Simulation summary

r2SCAN+rVV10 predicts that the etch step ClF3(g) → ClF2 (on 1 S and 1 Zn) + F (on 1 Zn) (ClF3 breaking its Cl-F bond) on clean zincblende ZnS(110) (surface unit cell of 1.22 nm²) has a F-Cl separation at the saddle point (bond broken in the reaction) of 1.84 Å and an ω$_{imag}$ at the TS, lower bound on its absolute value of 89 cm-1.